{"formula": "YMn3Ga4O12", "sg": "Im-3", "xc": "DFT-PBEsol", "remark": "not the ground state", "bulk modulus B [GPa]": 212}
{"formula": "Cd6S5Se", "sg": "Cm, No. 8", "xc": "Stillinger-Weber (force field)", "bulk modulus B [GPa]": 60}
{"formula": "ZrSe5", "sg": "Cmcm, No. 63", "xc": "PET-OMAD-S+D3(BJ) (machine-learned potential)", "bulk modulus B [GPa]": 38}
{"formula": "Ba2Rh", "sg": "P-3m1, No. 164", "xc": "PET-OMAD-S (machine-learned potential)", "bulk modulus B [GPa]": 17}